Computed values

When a C atom (in C5H7O2; bonded to O and 2 C, and to Ru of the surface) of the adsorbed product of the step Cu(acac)2 → Cu(acac)* + acac* on uncovered (0001) face of ruthenium (θ = 0.99 nm⁻²) is calculated with RPBE ΔSCF on r2SCAN+rVV10 geometries (remark: its lab check passed, but had no case like this; the product may have lower forms), the binding energy E_b of the carbon 1s level with respect to the Fermi energy after calibration to one experimental line is 285.88 eV.
We ran r2SCAN meta-GGA on slip by 1/6[-1-12] on (111) in TiC (Fm-3m) and found that its slip vector magnitude is 1.767 Å.
When Sc3P2 (Pnma) (relaxed using the r2SCAN functional, b the shortest axis and c the longest) is calculated with LAK + Boltzmann transport with a constant mean free path (remark: not checked against measurements), the three-axis average of the transverse orbital MR at a field-mean free path product of 100 T nm is 1.2 %, the three-axis average of the transverse orbital MR at a field-mean free path product of 1000 T nm is 44 %, the longitudinal orbital magnetoresistance Δρ/ρ at Bℓ = 100 T nm, averaged over three axes is 0.48 % and the longitudinal orbital magnetoresistance Δρ/ρ at Bℓ = 1000 T nm, averaged over three axes is 15 %.
We ran r2SCAN meta-GGA on a freestanding 1.09-nm-thick (110)-oriented thin film of Ir (iridium) (Fm-3m) (8 atomic planes, ordered array of 9.5 N adatoms per nm² on the upper surface, at 300 K, current flow in the [001] direction) (remark: not checked against measurements; the adsorbed layer is unstable against desorbing as molecules) and found that its G_ball/W is 14.2 G₀/nm, its conductance per unit cross-section in the ballistic limit is 1.01 ×10¹⁵ S/m², its Sharvin conductance per unit area relative to the bulk value is 0.498 and its bulk-normalized conductivity (CRTA, same τ as bulk) is 0.210.
When the gas-phase formation of Al(C2H5)(CH3)Cl and Zn(C2H5)(CH3) from Al(CH3)2Cl and Zn(C2H5)2 via ligand exchange is calculated with ωB97X-D3(BJ), the reaction entropy change ΔS at 298 K and a pressure of 1 bar is 2.7 J/(mol K) and the zero-point energy correction to the reaction enthalpy is 0.2 kJ mol⁻¹.
We ran PBE0-D3(BJ)/SMD//B3LYP-D4 on the Si–O bond-breaking reaction of H3PO4 with the aluminum silicate cluster Si(OH)3-OAl(OH)2(H2O) in water (3 additional explicit H₂O, etchant at 1 mol L⁻¹, associative reaction path) (remark: this method missed its lab check; the change with temperature is unreliable; the metal has fewer neighbors than in many solids, so may react far more easily than its film; the metal may hold too few waters; forms with a further bridge, which can be much lower, were left out) and found that its log10(k_Eyring/s⁻¹) per bond at 80 °C with 1 mol/L etchant is 3.9 and its log10(k_Eyring/s⁻¹) per bond at 160 °C with 1 mol/L etchant is 4.6.
We ran HSE06 hybrid DFT on LuAl (Pbcm) (r2SCAN structure, axes c < a < b) and found that its ballistic conductance per unit area across the (001) plane is 0.396 ×10¹⁵ S/m², its ballistic conductance per unit area across the (100) plane is 0.236 ×10¹⁵ S/m², its ballistic conductance per unit area across the (010) plane is 0.273 ×10¹⁵ S/m², its ballistic conductance per unit area across the (110) plane is 0.256 ×10¹⁵ S/m², its ballistic conductance per unit area across the (101) plane is 0.333 ×10¹⁵ S/m² and its ballistic conductance per unit area across the (011) plane is 0.369 ×10¹⁵ S/m².
We ran r2SCAN meta-GGA on an extra K atom in amorphous MgSiO3 (charge +1, mean over cells) (remark: not checked against measurements; a learned potential made the glass; a lower path may be missing) and found that its diffusion barrier for 10 Å of travel starting at the global-minimum site is 2.90 eV.